Simulation summary

ordered Mg0.625Zn0.375Se (R3m, rhombohedral) | MACE-MPA-0 (machine-learned potential) | volume: 20.5 Å³ per atom
ordered Zr0.5Ti0.5Si2 (F222, orthorhombic), under uniaxial strain of +1.6% in the [010] direction | GGA-PBE | volume: 15.7 Å³ per atom
FeSbTe4 (P2/m, monoclinic), shear strain of +3.6% between the [010] and [001] directions | GGA-PBE | density of states within about 0.2 eV of the Fermi level: 0.568 states/eV per atom
GeSb2S4, sheet | rev-vdW-DF2 (remark: doubtful) | electron affinity: 5.14 eV
ordered Mg0.75Zn0.25O (R-3m, rhombohedral), under uniaxial strain of -0.5% in the [11-20] direction | PBE+D3(BJ) | theoretical band gap: 3.32 eV
Pd4Au3Ag2Sn3 (P-3m1, trigonal), (11-20) in-plane biaxial strain of +2.4% | GGA-PBEsol | theoretical band gap: 0.00 eV
ordered Sn0.5Si0.5O2 (Cmmm, orthorhombic), (001) in-plane biaxial strain of -2% | GGA-PBEsol | energy relative to the unstrained cell: 11.52 meV/atom | mean in-plane stress, positive in tension: -9.095 GPa
Pb2CdSn3Te6 (P4/mmm) | GGA-PBE (remark: doubtful) | shear modulus (Hill average): 23.41 GPa | Young's modulus (Hill average): 58.79 GPa | elastic constant C11: 70.36 GPa | elastic constant C12: 39.57 GPa | elastic constant C13: 9.39 GPa | elastic constant C33: 103.3 GPa
Ga4P2AsSb (R3m, rhombohedral) | GGA-PBE | bulk modulus: 61 GPa
Al2InN3 (Cmc21, orthorhombic), (001) in-plane biaxial strain of -1.5% | GLLB-SC | theoretical smallest direct gap: 3.772 eV
PZT 50/50 (Fm-3m, cubic) | AM05 | hole mass (harmonic mean over directions): 0.438 m_e
In3GaSb3As (Amm2, orthorhombic) | GGA-PBEsol (remark: doubtful) | density of states within about 0.2 eV of the Fermi level: 0.078 states/eV per atom